DFT results

Within PET-OMat-S (machine-learned potential), NiCo2Fe2Ru (I4mm) (remark: doubtful: the cell and its end members may not have kept one structure) is found to have a ΔH_mix relative to RuFe2Ni3 (P4/mmm) and RuFe2Co3 (P4/mmm) of 10.81 meV per atom.